the second intermediate in the aqueous cleavage of the Si-O bond of SiF3-OAl(OH)3⁻ (a cluster model of a silicate of Al) by water (3 further explicit waters, in pure water, associative path; at this point: adduct) was studied in ωB97M-V/SMD//B3LYP-D4, where its Si-O WBO (bond to leaving group) equals 0.77, its partial charge on the central Si from IAO population analysis equals 1.98 e and its IAO-derived partial atomic charge on the O being displaced equals -1.08 e. Within ωB97M-V/SMD//B3LYP-D4, the TS2 structure on the Si–O cleavage pathway of SiF₃-OSi(OH)₃ (a molecular model of SiO₂) reacting with HF in water (4 further explicit waters, etchant at 1 mol/L, associative path; at this point: Si-O forms) is found to have a Si-O WBO (bond to leaving group) of 0.63, a partial charge on the central Si from IAO population analysis of 2.03 e, an IAO-derived partial atomic charge on the O being displaced of -1.03 e and a Wiberg bond index of the forming Si–O bond of 0.09. Within ωB97M-V/SMD//B3LYP-D4, the intermediate in the aqueous cleavage of the Si-O bond of Si(CH3)(OH)2-OSiH3 (a cluster model of a low-k organosilicate) by HF2⁻ (6 further explicit waters, etchant at 1 mol/L, associative path; at this point: adduct) is found to have a Si-O WBO (bond to leaving group) of 0.55, a partial charge on the central Si from IAO population analysis of 1.80 e, an IAO-derived partial atomic charge on the O being displaced of -1.04 e and a Wiberg bond index of the newly formed Si–F bond of 0.40. the first transition state for HF-assisted hydrolysis of the Si–O bond in Si(OSiH₃)₃-OH (SiO₂ cluster model) in aqueous solution (3 further explicit waters, etchant at 1 mol/L, associative path; at this point: Si-O forms and 3 H transfers) was studied in ωB97M-V/SMD//B3LYP-D4, where its Si-O WBO (bond to leaving group) equals 0.59, its partial charge on the central Si from IAO population analysis equals 1.88 e, its IAO-derived partial atomic charge on the O being displaced equals -0.75 e and its Wiberg bond index of the forming Si–O bond equals 0.47. the third intermediate in the aqueous cleavage of the Si-O bond of Si(CH2CH2CF3)(OH)2-OSiH3 (a cluster model of a low-k film or a silane's monolayer) by HF with H3O⁺ (3 further explicit waters, etchant at 1 mol/L, its parts already together, associative path; at this point: adduct) was studied in ωB97M-V/SMD//B3LYP-D4, where its Si-O WBO (bond to leaving group) equals 0.28, its partial charge on the central Si from IAO population analysis equals 1.84 e, its IAO-derived partial atomic charge on the O being displaced equals -0.85 e and its Wiberg bond index of the newly formed Si–F bond equals 0.53. Within ωB97M-V/SMD//B3LYP-D4, the second intermediate in the aqueous cleavage of the Si-O bond of Si(OSiH3)(OH)F-OSiH3 (a cluster model of SiO2) by F⁻ with NH4⁺ (3 further explicit waters, etchant at 1 mol/L, its parts already together, associative path; at this point: adduct) is found to have a Si-O WBO (bond to leaving group) of 0.36, a partial charge on the central Si from IAO population analysis of 1.97 e and an IAO-derived partial atomic charge on the O being displaced of -0.85 e. the third transition state in the aqueous cleavage of the Si-O bond of SiF3-OH by H2PO4⁻ (3 further explicit waters, etchant at 1 mol/L, associative path; at this point: Si-O breaks) was studied in ωB97M-V/SMD//B3LYP-D4, where its Si-O WBO (bond to leaving group) equals 0.09, its partial charge on the central Si from IAO population analysis equals 2.11 e and its IAO-derived partial atomic charge on the O being displaced equals -0.81 e. Within ωB97M-V/SMD//B3LYP-D4, the first transition structure for H₃O⁺-assisted scission of the Si-O bond of Si(OSiH₃)(OH)₂-OH, a molecular model of SiO₂, by H₃PO₄ in water (3 further explicit waters, etchant at 1 mol/L, its parts already together, associative path; at this point: Si-O forms and 2 H transfers) is found to have a Si-O WBO (bond to leaving group) of 0.67, a partial charge on the central Si from IAO population analysis of 1.90 e, an IAO-derived partial atomic charge on the O being displaced of -0.85 e and a Wiberg bond index of the forming Si–O bond of 0.26.